At the DFT-r2SCAN level, La3Pd2CuAl3 in P-62m, No. 189 shows a calculated bandgap of 0.00 eV.